Simulation summary

DFT-r2SCAN gives the Σ3 (774)//(558) asymmetric tilt boundary about [1-10] in body-centered cubic molybdenum a closest Mo-Mo approach of 2.45 Å.